| Crystal | Space group | Method | DFT energy gap shift ΔE$_{g}$ on adopting the C1_b (half-Heusler) structure [eV] | Volume difference of the half-Heusler phase relative to the original structure [%] |
|---|---|---|---|---|
| BeLiP | P6$_{3}$/mmc | the relaxation of a second structure type (r²SCAN) | -0.33 | -8.7 |
| LiNaTe | P4/nmm | the relaxation of a second structure type (r²SCAN) | 0.16 | 11.8 |
| PdRhAs | P4/nmm | the relaxation of a second structure type (r²SCAN) | 0.00 | 3.1 |